DFT results

| compound | symmetry | method | softest optical mode frequency at q = 0 (negative if unstable) [cm-1] |
|---|---|---|---|
| AgBiOSe | P4/nmm | DFT-LDA | 41.15 |